DFT results

reaction MoH2(EtCp)2* + H* → MoH2(EtCp)* + EtCpH* on Mo(110), EtCpH: 1-ethylcyclopentadiene by rev-vdW-DF2 (remark: this method puts whole depositions too far uphill) -> reaction energy (each species adsorbed separately) 0.32 eV
decomposition of SiCl3F* into SiCl3* and F* over the Mo/Si-terminated (110) facet of MoSi2 in its tetragonal phase by rev-vdW-DF2 (remark: not checked against measurements) -> reaction energy (each species adsorbed separately) 0.38 eV